Computed values

r2SCAN+rVV10 predicts that InSe₂ (space group No. 12) has a density of 5.77 g/cm³, an energy above competing phases of 50 meV/atom and a cohesive energy of 3.18 eV/atom. r2SCAN+rVV10 gives CrSmS₃ (space group No. 62) a density of 5.34 g/cm³ and an energy above competing phases of -9 meV/atom. r2SCAN meta-GGA predicts that InCuSiS₄ (space group No. 82) has a density of 3.64 g/cm³, an energy above competing phases of -7 meV/atom and a cohesive energy of 3.95 eV/atom. r2SCAN meta-GGA predicts that NiCu7 (space group Fm-3m) has a density of 9.31 g/cm³, an energy above competing phases of 6 meV/atom, a cohesive energy of 3.98 eV/atom and a states at Fermi level of 0.30 per eV per atom.